First-principles data

DFT-PBEsol predicts that Fe2TaSi (Fm-3m) (compare: mixture) has a volume V from the PBE functional revised for solids (PBEsol) of 12.10 Å³/atom, a PBEsol formation energy of -0.486 eV/atom and a PBEsol max. site moment of 0.81 Bohr magnetons.

DFT-PBEsol predicts that BaRh2Si2 (I4/mmm) (compare: structure) has a volume V from the PBE functional revised for solids (PBEsol) of 19.70 Å³/atom and a PBEsol formation energy of -0.890 eV/atom.

DFT-PBEsol predicts that Zr2AgB3 (R-3m) (compare: mixture) has a volume V from the PBE functional revised for solids (PBEsol) of 12.40 Å³/atom and a PBEsol formation energy of -0.794 eV/atom.